Calculated properties

Ag3Rh2Mg4 (P-3m1, no. 164), (0001) slab, 8.4 Å film by r2SCAN meta-GGA → vacuum work function 4.1 eV
SnNb5 (Cmmm, no. 65), (100) slab, 9.2 Å film by AM05 → vacuum work function 4.2 eV
Ir6Hf5Mg (Immm, no. 71), (001) slab, 19.6 Å film by r2SCAN meta-GGA → vacuum work function 4.5 eV
Sc3Mo4 (I4/mmm), (100) surface, 6.3 Å film by r2SCAN meta-GGA → vacuum work function 3.6 eV